β-tetrathiafulvalene (C6H4S4), external pressure of 1 GPa; rVV10; hole mass (harmonic mean over directions) 2.171 m_e
AlAgGeS4 (C2); HSE; calculated smallest direct gap 2.730 eV
body-centered cubic magnesium; PET-OMat-S (machine-learned potential); elastic constant C11 32.50 GPa; elastic constant C12 35.84 GPa; elastic constant C44 31.01 GPa
V2ZnSe4 (C2/m), +1.5% (001) biaxial strain; r²SCAN; volume 18.9 Å³ per atom